First-principles data

| crystal | space group | system | method | remark | result |
|---|---|---|---|---|---|
| Ga2GeO5 | I41/amd | temperature: 300, mass of: O, mass: 4.0 | Boltzmann equation in r2SCAN, with O's mass set to 4 | - | share of the lattice thermal conductivity that is tunnelling between modes at 300 K by the Boltzmann equation in r2SCAN, with one element's mass changed 10.42 %; share of the heat-carrying phonons' scattering that is by four-phonon collisions at 300 K by the Boltzmann equation in r2SCAN, with one element's mass changed 14.1 %; free path beyond which half of the heat is carried at 300 K by the Boltzmann equation in r2SCAN, with one element's mass changed 9.1 nm; lattice thermal conductivity along a at 300 K by the Boltzmann equation in r2SCAN, with one element's mass changed 8.05 W/(m K); lattice thermal conductivity along b at 300 K by the Boltzmann equation in r2SCAN, with one element's mass changed 8.05 W/(m K); lattice thermal conductivity along c at 300 K by the Boltzmann equation in r2SCAN, with one element's mass changed 2.53 W/(m K) |
| hexagonal ScRuGe | P-62m | - | r2SCAN meta-GGA | - | volume 16.1 Å³/atom |
| monoclinic Ni19Ge12 | C2 | - | r2SCAN, from the optical spectrum | - | plasma energy of the free electrons 2.97 eV |
| tetragonal PtCrSbO6 | P42nm | - | r2SCAN+U | - | shear modulus 102 GPa; Young's modulus 267 GPa |
| Pt7Au2 | P-31m | - | r2SCAN+rVV10 | - | bulk modulus 257 GPa |
| monoclinic Dy6IrSe5 | C2/m | (10-1) surface plane | r2SCAN meta-GGA | - | surface energy 0.77 J/m2 |
| Na5Fe3Sb2O10 | P1 | - | HSE06, on the structure from r2SCAN+U, of the electrons alone, at long wavelengths | - | birefringence 0.134; refractive index 1.917 |
| orthorhombic La7Sn3N2 | Cmmm | - | DFT (PBEsol) | - | density 7.13 g/cm³; energy above competing phases 30 meV/atom; states at Fermi level 0.63 per eV per atom |
| monoclinic Na2TiNbSi2O8(PO4) | Cc | (11-1) surface plane | r2SCAN meta-GGA | may be polar | surface energy 1.03 J/m2 |
| monoclinic Ba2MnO3 | C2/c | (010) surface plane | r2SCAN+U | - | surface energy 0.65 J/m2 |
| Fe4CoAl5 | P4/mmm | (105) surface | r2SCAN meta-GGA | - | work function 4.73 eV |
| NaNi2IO6 | R3 | - | r2SCAN+U | - | theoretical least direct gap 2.48 eV |
| Ta4BTe8 | Pbam | (100) surface | r2SCAN+rVV10 | - | surface energy 0.44 J/m2 |
| orthorhombic Sr4MnTiO8 | Cmmm | - | harmonic phonons in HSE06 (as a correction to r2SCAN's, with PBEsol+U's Born charges) | - | mean phonon frequency by HSE06 314.4 cm⁻¹; zero-point energy by HSE06 58.5 meV per atom; lowest phonon among the waves that double the cell (negative if imaginary) by HSE06 75 cm⁻¹; highest phonon by HSE06 818 cm⁻¹ |
| orthorhombic Sr3Cd11 | Immm | - | r2SCAN meta-GGA | - | energy of formation -0.31 eV/atom |
| monoclinic AgMg2InSe4 | Cm | - | HSE06 hybrid DFT | - | energy of formation -0.96 eV/atom |